Within r²SCAN, VNa2TeO6 (P21/c, no. 14) is found to have a net magnetization of 0.10 μ_B/atom.
Within r²SCAN+U, TiCoNa2O4 (P2/c, no. 13) is found to have a net magnetization of 0.00 μ_B/atom.
Mg13TlPb5 (Pmmm) was studied in r²SCAN, where its net magnetization equals 0.00 μ_B/atom.
Within r²SCAN, chalcopyrite InAuTe2 is found to have a net magnetization of 0.00 μ_B/atom.